formula  space group  case  method  result
alpha-CaGe₂  -  -  DFT (PBEsol)  calculated electronic band gap 0.00 eV
yttrium tantalum niobium oxide (Y₂TaNbO₈)  C2, #5  +2.4% uniaxial strain along [100]  DFT (PBEsol)  average volume per atom 12.2 Å^3/atom